Calculated properties

When Si(CH3)4 + GeH4 → SiH(CH3)3 + GeH3CH3 (gas-phase ligand exchange) is calculated with r2SCAN-D4//ωB97X-D3(BJ) (remark: not checked against measurements), the heat of reaction ΔH at 298 K is 20.2 kJ mol⁻¹.
When the gas-phase dissociative electron attachment e⁻ + Hf(NMe2)3(NSi2H6) → Hf(NMe2)2(NSi2H6)⁻ + NMe2 is calculated with PBE0-D3(BJ)//ωB97X-D3(BJ) (remark: not checked against measurements), the E_th (thermochemical, 0 K) is 3.44 eV.
When Eu-doped monoclinic HfO2 (P21/c) with Eu on 18.8% of cation sites and charge-compensating vacancies on 4.69% of O sites (stress-free, one quasi-random Hf26Eu6O61 cell) is calculated with r2SCAN+rVV10 (remark: not checked against measurements), the average high-frequency dielectric constant ε_∞ is 4.44.
We ran RPBE//rev-vdW-DF2 on the reaction Si3H8* → SiH3SiH2* + SiH3* on Si-terminated CoSi2(111) precovered with 1.8 PF3 per nm² (1.12 nm² cell) (remark: an adsorbed state may be short-lived) and found that its reverse reaction barrier with respect to separately adsorbed products is 2.19 eV.